Calculations on Hf5Mn4Cu [P4/mmm] with r²SCAN+SOC yield a magnetocrystalline anisotropy energy per unit volume of 11.1 MJ/m³ and a MAE of 5.8 meV per magnetic atom.